Computed values

Within r2SCAN, PdSi3Y4 (space group No. 25) is found to have a formation energy from the elements of -0.9 eV atom⁻¹.

Within r2SCAN, Al3Au6Eu2 (space group No. 167) is found to have a d ln μ/d ln V of the magnetic moment μ of 0.01 and a bulk modulus (K) of 98.0 GPa.

CdF8Sr3 (space group No. 139) was studied in r²SCAN shifted to the HSE06 gap, where its refractive index in the long-wavelength limit equals 1.49, its electronic contribution to the dielectric constant equals 2.22, its n at 589 nm equals 1.50, its optical anisotropy Δn in the long-wavelength limit equals 0.000, its optical anisotropy Δn (589 nm) equals 0.000 and its Abbe number equals 92.

Within r2SCAN, BMn (space group No. 141) is found to have an imaginary part of the interband dielectric function at 0.5 eV of 49, an imaginary part of the interband dielectric function at 0.75 eV of 38, an imaginary part of the interband dielectric function at 1 eV of 34, an imaginary part of the interband dielectric function at 1.25 eV of 33, an imaginary part of the interband dielectric function at 1.5 eV of 28 and an imaginary part of the interband dielectric function at 2 eV of 24.

Within r2SCAN, Ba2Ge3In (space group No. 8) is found to have a plasma frequency ω_p of 2.95 eV, a v_F,rms of 4.86 ×10⁵ m/s, a ρλ of 28.8 ×10⁻¹⁶ Ω m², a minimum plasma frequency of 2.70 eV, a largest intraband plasma frequency of 3.29 eV and a ρλ product along the best axis of 24.4 ×10⁻¹⁶ Ω m².

Within r²SCAN+rVV10, Y4AsTe2S (space group P2/m) is found to have a plasma frequency ω_p of 3.35 eV, a v_F,rms of 5.58 ×10⁵ m/s, a ρλ of 26.0 ×10⁻¹⁶ Ω m², a minimum plasma frequency of 2.40 eV, a largest intraband plasma frequency of 3.82 eV and a ρλ product along the best axis of 20.6 ×10⁻¹⁶ Ω m².

Within r2SCAN, Al4Cu3Sr2Zn (space group No. 115) is found to have a Bader volume averaged over Sr sites of 18.6 Å³, a Bader volume averaged over Cu sites of 25.0 Å³, a Bader volume averaged over Zn sites of 22.7 Å³ and a Bader volume averaged over Al sites of 15.0 Å³.

Within r2SCAN, Cu4PdYb (space group No. 216) is found to have an imaginary part of the interband dielectric function at 3 eV of 11 and an imaginary part of the interband dielectric function at 5 eV of 6.5.